First-principles data

With PET-MAD-S 1.6 (machine-learned potential), we obtain for ZnSiN2 (R3m, #160) (ε_biax = -2.4% in the (0001) plane) a softest optical mode frequency at q = 0 (negative if unstable) of 177.4 cm^-1.